crystal  symmetry  functional  result
V-Co compound VCo  Pm-3m, #221  r2SCAN  V/N 12.1 Å³ per atom
dysprosium phosphide (DyP5)  P21/m, #11  r2SCAN  second-order elastic constant C11 116 GPa; second-order elastic constant C12 38.8 GPa; second-order elastic constant C13 35.1 GPa; second-order elastic constant C22 179 GPa; second-order elastic constant C23 36.7 GPa; second-order elastic constant C33 150 GPa